Computed values

the Ru adatom on Ru2Al3(103) (Os2Al3-type, Al/Ru-terminated) (bulk-terminated, minimum-surface-energy termination) was studied in RPBE (remark: the same calculation in r2SCAN missed its lab check on pure metals' adatoms; a lower path may exist; uses lower magnetic states in which it wasn't relaxed), where its Em⊥, migration barrier perpendicular to the [010] direction equals 2.11 eV and its activation energy for diffusion perpendicular to [010] (formation + migration), stoichiometric crystal at 300 °C equals 2.86 eV.
the reaction Mo(CH2CHCH2)Cp(CO)2* → Mo(CH2CHCH)Cp(CO)2* + H* on Mo(110) precovered with 11.4 H per nm² (slab area 1.75 × 10⁻¹⁴ cm² per cell) was studied in harmonic transition-state theory on optB88-vdW//rev-vdW-DF2 (remark: the same calculation in rev-vdW-DF2 missed its lab check on clean surfaces' barriers; an adsorbed state may be short-lived; may be too fast, as any rise to the separated fragments isn't counted), where its base-10 logarithm of the forward reaction rate constant in s⁻¹ at 200 °C equals 9.4, its base-10 logarithm of the forward reaction rate constant in s⁻¹ at 300 °C equals 10.0 and its base-10 logarithm of the forward reaction rate constant in s⁻¹ at 400 °C equals 10.5.
An O atom (bonded to 1 Ga and 3 Zn; 3.59 Å from the defect) at interstitial H (charge -1; as H on metal; nearest metals Ga at 1.6 Å, Zn at 2.0 Å, Ga at 2.7 Å, Ga at 2.8 Å and Zn at 3.0 Å) in amorphous phase of InGaZnO4 (3 K/ps quench) was studied in HSE06 on r2SCAN geometries (remark: such values missed their lab check; a learned potential made the glass; usually not the lowest form at this charge), where its ¹⁷O quadrupolar coupling constant C_Q equals 3.40 MHz.
the bond-breaking step that turns adsorbed CHNH2 into adsorbed CHNH plus hydrogen adatom on Al/Co-terminated CoAl(110) was studied in optB88-vdW//rev-vdW-DF2 (remark: the same calculation in rev-vdW-DF2 missed its lab check), where its transition-state energy relative to the adsorbed reactant equals 0.82 eV.
Within HSE06 ΔSCF on r2SCAN geometries, F_O–V_O in bromellite (beryllium oxide) (charge +1, atom: O with 4 Be at 1.59 to 1.67 Å, 2.7 Å from the defect) (remark: such values missed their lab check) is found to have a ΔBE(O 1s) vs. defect-free bulk of 0.69 eV.
vacant O site near the boundary between non-crystalline Al2O3 and non-crystalline InGa3Zn2O8 (2.8 Å from interface 2 in a-InGa3Zn2O8, coordinated by 3 Ga and 1 Zn) was studied in TASK (remark: one site in one model; a metastable level in HSE06; the glass itself may hold the carrier; the same calculation in HSE06 missed its lab check), where its defect level (+1/0) above EV of a-InGa3Zn2O8 equals 1.75 eV.
an O vacancy near the interface of HfO2/SiO2 on the Si(001) substrate (4.5 Å into the amorphous HfO2 from interface 2, the first interface of SiO2 with HfO2, total charge +1, reaction: H in the O vacancy → the vacancy + H on a nearby anion) was studied in HISS (remark: one path at one site in one model; not checked against measurements), where its forward activation energy equals 2.18 eV, its backward barrier equals 0.70 eV and its reaction energy equals 1.48 eV.
The reaction O-[C3H9Si]* + Ru(EtCp)2 → O-Ru(EtCp)* + [C3H9Si]EtCp (Ru(EtCp)2 = bis(ethylcyclopentadienyl)ruthenium) at a full inhibitor layer of (dimethylamino)trimethylsilane (bound by SiMe3(NMe2) + H* → SiC3H9* + C2H7N; 2.8 per nm²), less one molecule per cell, on amorphous SiO2 surface with an OH density of 4.1 nm⁻² (1.45 nm² of surface per supercell) was studied in HSE06-D3(BJ)//r2SCAN+rVV10 (remark: not checked against measurements; one patch of a glass that a learned potential made; the slab has a lower form), where its reaction energy to the adsorbed products, relative to the separated reactants equals 3.02 eV.
Within r2SCAN+rVV10, the ligand transfer F* + Si(CH3)4 → CH3* + SiF(CH3)3, which hands CH3 to a top La atom (originally bonded to 9 F) on LaF3(0001) (1.33 nm² cell) is found to have a Bader charge of the reacting La atom at the transition state of 2.31 e, a Bader charge of the reacting F atom at the transition state of -0.90 e, a Bader charge of the reacting Si atom at the transition state of 2.98 e and a Bader charge of the reacting C atom at the transition state of -0.51 e.
an isolated slab with 8 metal-atom layers built from bulk P42/nmc HfO2 in the (100) orientation (indices based on a 3.6 × 3.6 × 5.2 Å unit cell, bare surfaces) was studied in r2SCAN+rVV10 (remark: not checked against measurements; the film left that phase as it relaxed, and what it became depends on the search), where its cation interlayer distance d_1,2, counted from the surface and averaged over the two sides of the slab equals 1.160 Å, its cation interlayer distance d_2,3, counted from the surface and averaged over the two sides of the slab equals 2.468 Å, its cation interlayer distance d_3,4, counted from the surface and averaged over the two sides of the slab equals 1.303 Å and its cation interlayer distance d_4,5, counted from the surface and averaged over the two sides of the slab equals 2.367 Å.
Within HSE06 on r2SCAN geometries, an O atom (bonded to 1 In, 1 Ga and 1 Zn at 1.83 to 2.15 Å) in amorphous oxide with a metal composition of In:Ga:Zn = 2:1:2 (quenched structure 2, no defects) (remark: such values missed their lab check; a learned potential made the glass) is found to have a ¹⁷O quadrupolar coupling constant C_Q of 5.21 MHz.
Within transition-state theory on optB88-vdW//r2SCAN+rVV10, the reaction SiH(NMe2)3 → Si(NMe2)3* + H* (SiH(NMe2)3 = tris(dimethylamino)silane) on Cu (111), bare (10 Pa gas pressure, 0.88 nm² cell) (remark: r2SCAN+rVV10 missed its lab check on sticking probabilities; assumes that the H is carried off) is found to have a log10 of the net rate per site in s⁻¹ at 150 °C, for this reaction in the absence of competing ones of 4.3, a log10 of the net rate per site in s⁻¹ at 250 °C, for this reaction in the absence of competing ones of 3.7, a log10 of the net rate per site in s⁻¹ at 350 °C, for this reaction in the absence of competing ones of 2.9 and a log10 of the net rate per site in s⁻¹ at 450 °C, for this reaction in the absence of competing ones of 2.2.
The band of the scissor of NH2 bonded to Mo (one mode per cell) at the reacting site after the step N-MoCl4* + NH3 → N-MoCl3(NH2)* + HCl (earlier: MoCl5 binds at N-H and loses Cl as HCl; one surface proton had also moved) on β-Si3N4(0001) surface terminated with 6.0 NH2 and 6.0 NH per nm² (computational cell 1.5 nm² in area) was studied in PBEsol (remark: such values missed their lab check in r2SCAN+rVV10; the product may have lower forms), where its band position (harmonic approximation) equals 1440 cm⁻¹.
Within rev-vdW-DF2, Ru(cyclo[C(CHCH3)CHCHCHCHCH])(chd) adsorbed on Ru(0001) (chd: 1,3-cyclohexadiene) (remark: this method missed its lab check) is found to have a formation energy (reference species: Ru(s), CH4(g), H2(g)) of 10.86 eV.
magnesium-doped ZrO2 in the polar Pca2_1 phase, Mg on 3.12% of cation sites with compensating V_O on 1.56% of O sites (ε = -1% (biaxial), (111) film, Zr31MgO63 SQS supercell, uniform P reversal, oxygen moving across the cation planes via a Pbcm structure) was studied in LDA (remark: the same calculation in r2SCAN+rVV10 missed its lab check; real films switch at far lower fields), where its homogeneous-switching coercive field from the path's steepest slope, forward equals 14.3 MV/cm and its intrinsic Ec from the steepest slope of the path (backward) equals 14.1 MV/cm.
Within HSE06//r2SCAN+rVV10, initially bare Ge(100), with buckled dimers (p(2×2)), after adsorbing 3.1 O per nm² (1.28 nm² cell) (remark: a rebuilt layer, which a real surface needn't reach; r2SCAN+rVV10 missed its lab check on level shifts) is found to have an energy of the slab's highest occupied electronic state, with the vacuum level at zero of -5.19 eV and a LUMO energy of the slab with respect to the vacuum level of -4.07 eV.